Crystal; Case; Functional; Remark; Result
amorphous Si3N4 with 4.3 NH2 and 4.3 NH per nm²; triisobutylaluminium adsorbed, 2.33 nm² cell, gas at 10 Pa; transition-state theory on HSE06-D3(BJ)//r2SCAN+rVV10; "not checked against measurements; one patch of a glass that a learned potential made; the slab has a lower form"; log10 of the equilibrium fractional coverage by the intact molecule, ignoring reactions (250 °C) 0.0
bare Mo(110) slab; "reaction Si(NCO)4 → Si(NCO)3* + NCO* at a full inhibitor layer of butanethiol (bound by BuSH → C4H9S* + ½ H2; 5.9 per nm²), 1.54 nm² cell"; optB88-vdW//r2SCAN+rVV10; "not checked against measurements; the inhibitors move aside, over an unknown barrier"; reaction energy (from the separated reactants to the adsorbed products) 0.17 eV
wurtzite CoO(0001) with 5.7 bridging OH per nm² (a model of cobalt's native oxide), carrying the product of MoO2Cl2 → MoO2Cl* + Cl*; reaction MoO2Cl* + H2 → MoHOCl(OH)*, 1.40 nm² cell, gas at 10 Pa; transition-state theory on rev-vdW-DF2//r2SCAN+rVV10; "not checked against measurements; other bonds change too; the product can fall back, so it assumes a further step that takes 1 s; this method nearly closes the oxide's gap; with estimated vibrations"; "log10 of the net rate per site in s⁻¹, ignoring competing reactions (150 °C) -14.9; log10 of the net rate per site in s⁻¹, ignoring competing reactions (250 °C) -14.0; log10 of the net rate per site in s⁻¹, ignoring competing reactions (350 °C) -13.6; log10 of the net rate per site in s⁻¹, ignoring competing reactions (450 °C) -13.3"
bare Ru(10-10) slab; reaction RuO4 → RuO3* + O*, 0.92 nm² cell; RPBE//r2SCAN+rVV10; "r2SCAN+rVV10 missed its lab check on barriers; a bond of the adsorbed molecule is much longer than in the gas; a higher saddle may lie on the way; its electronic state is in doubt; other bonds change too; r2SCAN+rVV10's magnetism here may be an artefact"; activation barrier (from the adsorbed state) 0.49 eV
amorphous SiO2 with 4.1 OH/nm²; "reaction O-[C3H9Si]* + AlHMe2 → O-AlHMe* + [C3H9Si]Me (AlHMe2 = hydridodimethylaluminium) at a full inhibitor layer of (dimethylamino)trimethylsilane (bound by SiMe3(NMe2) + H* → SiC3H9* + C2H7N; 2.8 per nm²), 1.45 nm² cell"; optB88-vdW//r2SCAN+rVV10; "not checked against measurements; one patch of a glass that a learned potential made; the slab has a lower form"; "transition-state energy (relative to the separated reactants) 0.56 eV; activation barrier (from the adsorbed state) 1.35 eV; reaction energy (from the separated reactants to the adsorbed products) -0.65 eV; reaction energy (from the separated reactants to the separated products) -0.93 eV"
clean (100)-oriented TiN surface; "reaction SiMe2(C2H4CF3)(NMe2) → C7H15F3NSi* + H* (by C-H scission, with the H going to the surface's N; SiMe2(C2H4CF3)(NMe2) = (dimethylamino)dimethyl(3,3,3-trifluoropropyl)silane), 1.16 nm² cell, gas at 10 Pa"; transition-state theory on rev-vdW-DF2//r2SCAN+rVV10; "this method missed its lab check on sticking probabilities; crowded by its periodic images; the product can fall back, so it assumes a further step that takes 1 s; with estimated vibrations"; "log10 of the net rate per site in s⁻¹, ignoring competing reactions (150 °C) -14.4; log10 of the net rate per site in s⁻¹, ignoring competing reactions (250 °C) -15.0; log10 of the net rate per site in s⁻¹, ignoring competing reactions (350 °C) -15.4; log10 of the net rate per site in s⁻¹, ignoring competing reactions (450 °C) -15.6"
bare W(110) slab; "reaction Hf(NMe2)4 → C8H23HfN4* + H* (by C-H scission; Hf(NMe2)4 = tetrakis(dimethylamido)hafnium) at a full inhibitor layer of (3-aminopropyl)triethoxysilane (bound by APTES → SiC7H18NO2* + C2H5O*; 1.3 per nm²), less one molecule per cell,, 1.48 nm² cell, gas at 10 Pa"; transition-state theory on rev-vdW-DF2//r2SCAN+rVV10; "not checked against measurements; an unconfirmed saddle; with estimated vibrations"; "log10 of the net rate per site in s⁻¹, ignoring competing reactions (150 °C) 4.1; log10 of the net rate per site in s⁻¹, ignoring competing reactions (250 °C) 4.1; log10 of the net rate per site in s⁻¹, ignoring competing reactions (350 °C) 4.0"
non-crystalline HfO2 with an areal fluorine density of 6.7 atoms nm⁻²; "MoO2Cl2 adsorbed on a full inhibitor layer of butanethiol (bound by BuSH + F* → C4H9S* + HF; 4.2 per nm²), 1.19 nm² cell, gas at 10 Pa"; transition-state theory on optB88-vdW//r2SCAN+rVV10; "not checked against measurements; one patch of a glass that a learned potential made; the slab has a lower form; with estimated vibrations"; log10 of the equilibrium fractional coverage by the intact molecule, ignoring reactions (400 °C) -7.1